Calculations on ordered TiTa0.5Nb0.5C2 (space group P2/m, #10) with r2SCAN meta-GGA yield a per-atom electron population of the occupied Ti(3d) states of 2.7, a mean energy of the filled titanium 3d states measured from the Fermi level of -3.70 eV, a per-atom electron population of the occupied Ta(5d) states of 3.7, a per-atom electron population of the occupied Nb(4d) states of 3.9, a per-atom electron population of the occupied C(2p) states of 3.3 and a mean energy of the filled carbon 2p states measured from the Fermi level of -4.07 eV.
With r2SCAN meta-GGA, we obtain for PtPd2Nb (space group I4/mmm, #139) a per-atom electron population of the occupied Nb(4d) states of 4.0, a mean energy of the filled niobium 4d states measured from the Fermi level of -3.24 eV, a per-atom electron population of the occupied Pd(4d) states of 9.2, a mean energy of the filled palladium 4d states measured from the Fermi level of -3.42 eV, a per-atom electron population of the occupied Pt(5d) states of 8.9 and a mean energy of the filled platinum 5d states measured from the Fermi level of -3.72 eV.
Calculations on Cu4AgSb (space group F-43m) with r2SCAN meta-GGA yield a per-atom electron population of the occupied Sb(5p) states of 3.8 and a mean energy of the filled antimony 5p states measured from the Fermi level of -4.13 eV.
Calculations on monoclinic penkvilksite (Na2TiSi4O11·2H2O) with r2SCAN meta-GGA yield a per-atom electron population of the occupied Ti(3d) states of 1.9, a centre of gravity of the occupied Ti 3d states with respect to the top of the valence band of -3.10 eV, a per-atom electron population of the occupied H(1s) states of 0.4, a centre of gravity of the occupied H 1s states with respect to the top of the valence band of -6.37 eV, a per-atom electron population of the occupied Si(3p) states of 0.9 and a centre of gravity of the occupied Si 3p states with respect to the top of the valence band of -4.46 eV.
With r2SCAN+rVV10, we obtain for AcBa5S6 (space group C2/m, #12) a per-atom electron population of the occupied Ba(5p) states of 6.0, a mean energy of the filled barium 5p states measured from the Fermi level of -14.31 eV, a per-atom electron population of the occupied Ac(6d) states of 2.0, a per-atom electron population of the occupied Ac(5f) states of 0.4, a mean energy of the filled actinium 5f states measured from the Fermi level of -3.64 eV and a per-atom electron population of the occupied S(3p) states of 5.3.
With r2SCAN+rVV10, we obtain for La5P4F (space group I4, #79) a per-atom electron population of the occupied F(2p) states of 5.6 and a mean energy of the filled fluorine 2p states measured from the Fermi level of -7.34 eV.
With r2SCAN meta-GGA, we obtain for RhPdLi2F8 (space group Cmmm, #65) a per-atom electron population of the occupied Pd(4d) states of 8.0, a centre of gravity of the occupied Pd 4d states with respect to the top of the valence band of -3.46 eV, a per-atom electron population of the occupied Rh(4d) states of 7.0, a centre of gravity of the occupied Rh 4d states with respect to the top of the valence band of -2.05 eV, a per-atom electron population of the occupied F(2p) states of 5.6 and a centre of gravity of the occupied F 2p states with respect to the top of the valence band of -4.45 eV.
With r2SCAN+rVV10, we obtain for RbTlHfBr6 (space group P-31c) a per-atom electron population of the occupied Rb(4p) states of 6.0, a centre of gravity of the occupied Rb 4p states with respect to the top of the valence band of -9.35 eV, a per-atom electron population of the occupied Tl(6s) states of 2.0, a centre of gravity of the occupied Tl 6s states with respect to the top of the valence band of -3.02 eV, a per-atom electron population of the occupied Tl(6p) states of 0.8 and a per-atom electron population of the occupied Hf(5d) states of 2.5.
Calculations on Zn5Ni2 (space group P4/mbm, #127) with r2SCAN meta-GGA yield a per-atom electron population of the occupied Ni(3d) states of 9.1, a mean energy of the filled nickel 3d states measured from the Fermi level of -1.91 eV, a per-atom electron population of the occupied Zn(3d) states of 10 and a mean energy of the filled zinc 3d states measured from the Fermi level of -7.67 eV.
With r2SCAN meta-GGA, we obtain for ZnSc4C2Sb (space group P-6m2, #187) a per-atom electron population of the occupied Sc(3d) states of 1.8, a per-atom electron population of the occupied Zn(3d) states of 10, a mean energy of the filled zinc 3d states measured from the Fermi level of -7.25 eV, a per-atom electron population of the occupied C(2p) states of 3.5, a mean energy of the filled carbon 2p states measured from the Fermi level of -2.30 eV and a per-atom electron population of the occupied Sb(5s) states of 1.7.
With r2SCAN meta-GGA, we obtain for Ga5ZnSc6 (space group Cmmm, #65) a per-atom electron population of the occupied Ga(4p) states of 2.5 and a mean energy of the filled gallium 4p states measured from the Fermi level of -2.63 eV.
With r2SCAN meta-GGA, we obtain for KAmO4 (space group C2/c) a per-atom electron population of the occupied K(3p) states of 6.0, a centre of gravity of the occupied K 3p states with respect to the top of the valence band of -11.70 eV, a per-atom electron population of the occupied Am(6d) states of 1.6, a centre of gravity of the occupied Am 6d states with respect to the top of the valence band of -3.69 eV, a per-atom electron population of the occupied Am(5f) states of 5.9 and a centre of gravity of the occupied Am 5f states with respect to the top of the valence band of -2.08 eV.